| formula | system | theory | remark | result |
|---|---|---|---|---|
| α-cristobalite SiO2(101) with a single-silanol density of 4.9 × 10^14 cm⁻² | etch step (*O)2(*S)SiF + HCl(g) → (*O)(*S)SiClF + *OH (HCl breaking the Si-O back bond; S in place of one of the site's O neighbours), 1.63 nm^2 surface supercell | transition-state theory on ωB97M-V//r2SCAN+rVV10 | r2SCAN+rVV10 missed its lab check on barriers | log10 of the rate of crossing the barrier in s⁻¹ (from the gas at 1 Torr, per free site, 25 °C) -19.7; log10 of the rate of crossing the barrier in s⁻¹ (from the gas at 1 Torr, per free site, 250 °C) -10.2; log10 of the rate of crossing the barrier in s⁻¹ (from the gas at 1 Torr, per free site, 600 °C) -5.1; log10 of the rate constant of crossing the barrier in s⁻¹ (from the adsorbed state, 25 °C) -13.6; log10 of the rate constant of crossing the barrier in s⁻¹ (from the adsorbed state, 250 °C) -2.6 |
| otherwise H-covered Si(001)-2×1 | reaction GeCl4(g) → GeCl3* + Cl* (dissociative adsorption) at neighbouring atoms of two dimers in one row (bare Ge and bare Ge), 2.36 nm² cell | transition-state theory on HSE06-D3(BJ)//r2SCAN+rVV10 | r2SCAN+rVV10 missed its lab check on barriers; a lower path may exist | log10 of the rate of crossing the barrier in s⁻¹ (from the gas at 1 Torr, per free site, 400 °C) 3.3; log10 of the rate of crossing the barrier in s⁻¹ (from the gas at 1 Torr, per free site, 600 °C) 3.1; log10 of the rate of crossing the barrier in s⁻¹ (from the gas at 1 Torr, per free site, 800 °C) 2.9; log10 of the rate of crossing the barrier in s⁻¹ (from the gas at 1 Torr, per free site, 1000 °C) 2.9; log10 of the rate constant of crossing the barrier in s⁻¹ (from the adsorbed state, 400 °C) 10.7; log10 of the rate constant of crossing the barrier in s⁻¹ (from the adsorbed state, 600 °C) 11.1 |
| H/Si(111) at a coverage of one H on every top-layer Si atom | etch step (*Si)Si(OH)3 + HF(g) → *SiH + SiF(OH)3(g) (HF breaking the last Si-Si back bond), supercell cross-section 1.15 nm² | transition-state theory on HSE06-D3(BJ)//r2SCAN+rVV10 with a CCSD(T) cluster correction | r2SCAN+rVV10 missed its lab check on barriers | log10 of the rate of crossing the barrier in s⁻¹ (from the gas at 1 Torr, per free site, 25 °C) -21.0; log10 of the rate of crossing the barrier in s⁻¹ (from the gas at 1 Torr, per free site, 250 °C) -11.2; log10 of the rate of crossing the barrier in s⁻¹ (from the gas at 1 Torr, per free site, 600 °C) -5.9; log10 of the rate constant of crossing the barrier in s⁻¹ (from the adsorbed state, 25 °C) -18.0; log10 of the rate constant of crossing the barrier in s⁻¹ (from the adsorbed state, 250 °C) -5.1; log10 of the rate constant of crossing the barrier in s⁻¹ (from the adsorbed state, 600 °C) 1.8 |
| Ge(110) surface covered with adsorbed hydrogen | reaction PH3(g) + H* → PH2* + H2(g) (exchange with a surface group; the two bonds swap partners) at a surface Ge atom, periodic surface cell, 1.36 nm² | transition-state theory on rev-vdW-DF2//r2SCAN+rVV10 | not checked against measurements | log10 of the rate of crossing the barrier in s⁻¹ (from the gas at 1 Torr, per free site, 300 °C) -12.6; log10 of the rate of crossing the barrier in s⁻¹ (from the gas at 1 Torr, per free site, 400 °C) -10.3; log10 of the rate of crossing the barrier in s⁻¹ (from the gas at 1 Torr, per free site, 500 °C) -8.5 |
| 4H-polytype SiC(0001) covered by H | reaction CH3(g) + H* → CH4(g) (abstraction by a radical) at a surface Si atom, periodic surface cell, 0.98 nm² | transition-state theory on RPBE//r2SCAN+rVV10 | r2SCAN+rVV10 missed its lab check on barriers | log10 of the rate of crossing the barrier in s⁻¹ (from the gas at 1 Torr, per free site, 1100 °C) 3.5; log10 of the rate of crossing the barrier in s⁻¹ (from the gas at 1 Torr, per free site, 1350 °C) 3.8; log10 of the rate of crossing the barrier in s⁻¹ (from the gas at 1 Torr, per free site, 1600 °C) 4.0 |
| β-Si3N4(0001) with 6.0 × 10¹⁴ NH2/cm² and 6.0 × 10¹⁴ NH/cm² | etch step (*N)2SiF2 + H2S(g) → (*N)SiF2(SH) + *NH (H2S breaking the Si-N back bond; once the site has reacted with 1 HF; the site also has a dative bond to *NH2), supercell cross-section 1.50 nm² | transition-state theory on RPBE//r2SCAN+rVV10 | r2SCAN+rVV10 missed its lab check on barriers | log10 of the rate of crossing the barrier in s⁻¹ (from the gas at 1 Torr, per free site, 25 °C) -54.7; log10 of the rate of crossing the barrier in s⁻¹ (from the gas at 1 Torr, per free site, 250 °C) -30.5; log10 of the rate of crossing the barrier in s⁻¹ (from the gas at 1 Torr, per free site, 600 °C) -17.5 |